[HSE06 hybrid DFT] wurtzite aluminum nitride, C substituting for N next to a vacancy on the Al sublattice, spin state with total moment 1 μB for defect charge +3 and 0 μB for defect charge +2 (remark: it has rearranged away from the named sites; the same atoms are lower as another defect; an unsure charge correction): (3+/2+) thermodynamic transition level above the valence band edge = 0.93 eV, (3+/2+) thermodynamic transition level below the conduction band edge = 4.66 eV
[ωB97M-V/C-PCM//B3LYP-D4] aqueous oxidation of the Si-Ge bond of SiH-Ge at a corner of a ten-atom cage cut from silicon and capped with H, as on a (111) face, with Si elsewhere (a cluster model of SiGe) by peracetic acid, one-step oxidation, [etchant] = 1 M, 3 extra explicit H2O (remark: this method missed its lab check): Gibbs free energy of association of the separated reactants into the reactant complex at 25 °C = 36.2 kJ mol⁻¹, Gibbs energy of the transition state relative to the separated reactants (Si-O forms, Ge-O forms, Si-Ge breaks, O-O breaks and H transfer, 25 °C) = 141.7 kJ mol⁻¹, relative free energy of the product complex (PC) at 25 °C, with the sum of the isolated reactants set to zero = -363.2 kJ mol⁻¹
[r2SCAN ΔSCF] Cu2O (space group Pn-3m), Cl on O's site next to Cl on O's site, charge -2, atom: Cl with 6 Cu at 2.35 to 2.88 Å and 1 O at 2.86 Å, part of the defect (remark: such values missed their lab check, which had only other elements): Cl 2p core-level shift with respect to Cl_O in the +1 charge state = -4.38 eV, Cl 2p BE shift due to initial-state effects, relative to the Cl-on-O defect at q = +1 = -4.34 eV, core-hole screening contribution to the Cl 2p binding-energy shift with respect to substitutional Cl_O with charge +1 = -0.04 eV
[transition-state theory with Eckart tunneling on CCSD(T)//ωB97X-D3(BJ)] the gas-phase protolysis BCl(OH)2 + H2O → B(OH)3 + HCl (remark: the same calculation in ωB97M-V missed its lab check on rates): decadic logarithm of the reaction rate constant in cm³ per molecule per second at 100 °C in the high-pressure limit = -21.3, decadic logarithm of the reaction rate constant in cm³ per molecule per second at 200 °C in the high-pressure limit = -19.6, decadic logarithm of the reaction rate constant in cm³ per molecule per second at 300 °C in the high-pressure limit = -18.4, decadic logarithm of the reaction rate constant in cm³ per molecule per second at 400 °C in the high-pressure limit = -17.6
[HSE06 on r2SCAN geometries] InP (space group F-43m), Ti on In's site at the In core of the 90° Shockley partial, Burgers vector 1/6⟨112⟩, line along ⟨110⟩, glide plane (111), core structure: glide set, with the double-period reconstruction, one defect per 16.7 Å of line (remark: the same calculation in r2SCAN missed its lab check in Si; includes the potential of a charged line, which depends on the cell): dislocation binding energy for a Fermi level 0.82 eV above the valence band maximum, positive if attractive = 0.41 eV, dislocation binding energy for a Fermi level 1.35 eV above the valence band maximum, positive if attractive = 0.17 eV
[r2SCAN meta-GGA] (001)-oriented hydroxylated monoclinic ZrO2 with 7.5 bridging OH per nm², recoil ejection of H from the surface, momentum imparted along the outward normal to the topmost atom, H, held to the surface by 1 H-O bond, 1.07 nm² surface cell at 0 K: H–O internuclear separation for the bond holding it to the surface before the recoil is applied = 0.96 Å, Bader effective charge of the struck hydrogen atom before momentum transfer = 0.65 e, pre-recoil average Bader net charge of the oxygen atoms bonded to it = -1.32 e
[HISS] bixbyite indium(III) oxide, Te substituting for O, spin state with total moment 1 μB for defect charge +5 and 0 μB for defect charge +4 (remark: one charge is never the lowest (negative U); it has rearranged away from the named sites; an unsure charge correction; such values missed their lab check): vertical luminescence energy for conduction-band electron capture, initial defect charge +5 = 1.51 eV
[r2SCAN+rVV10] short-circuited TiN(111)/Hf0.5Zr0.5O2(001)/TiN(111) capacitor with a polar Pca2_1 film and Ti-terminated electrodes, 8 cation planes thick, ordered alloy, rock-salt TiN strained to fit the film, abrupt single-domain model, polarization counted from cubic fluorite, with 1/2 H added for each outermost cation at its top interface (remark: not checked against measurements; such voltages were far off in lab checks, mostly with the wrong sign): built-in potential at zero displacement field (top minus bottom electron barrier) = 0.54 V
[PBEsol on HSE06 geometries] polar orthorhombic hafnia (space group #29), La substituting for Hf next to Y substituting for Hf, charge -1, spin 1/2, about C1 symmetry, nucleus: Hf with 7 O at 2.04 to 2.23 Å, 3.02 Å from the atom with the most spin (remark: this charge is never the stable one; the electron may be partly the host's own): site spin magnetisation (Voronoi-cell integration) = -0.004 electrons
[RPBE//r2SCAN+rVV10] amorphous GaF3, reaction Ga(C2H5)* + 2 F* → Ga vacancy + GaF2(C2H5)(g) at a top Ga atom (originally bonded to 5 F), 1.39 nm² cell (remark: not checked against measurements; one site of one small amorphous model): E_des(etch product) = 1.85 eV
[HISS] sapphire (aluminum oxide), Sc substituting for Al, spin state with total moment 0 μB for defect charge 0 and 1 μB for defect charge -1 (remark: such values missed their lab check): reorganisation energy λ for q = 0, starting at the q = -1 equilibrium geometry = 1.25 eV, Huang–Rhys factor in charge state 0, starting from the geometry of charge state -1 = 15, energy of the effective phonon mode at charge 0, 1D configuration coordinate for the 0/-1 transition = 78 meV, reorganisation energy λ for q = -1, starting at the q = 0 equilibrium geometry = 1.23 eV, Huang–Rhys factor in charge state -1, starting from the geometry of charge state 0 = 15, energy of the effective phonon mode at charge -1, 1D configuration coordinate for the 0/-1 transition = 76 meV
[HSE06-D3(BJ)//r2SCAN+rVV10] clean GaAs(110) surface, reaction Te (adatom) + As (top layer) → Te (top layer) + As (adatom) (an adatom's exchange into the top layer), 1.35 nm² surface cell (remark: not checked against measurements): reaction energy (negative = exothermic) = 0.24 eV